Simulation summary

| compound | functional | remark | thermochemical threshold energy at 0 K [eV] |
|---|---|---|---|
| ZrF4⁻ formation from gaseous ZrF4(CO) by electron-induced dipolar dissociation with loss of CO⁺ | CCSD(T)//ωB97X-D3(BJ) | not checked against measurements | 13.73 |